Compound, Space group, Functional, Remark, Mixing energy relative to CaF₂ and MgF₂ in the Fm3̄m structure [meV atom⁻¹]
calcium magnesium fluoride (CaMg₃F₈), No. 221, DFT (PBE), doubtful: the cell and its end members may not have kept one structure, 37.21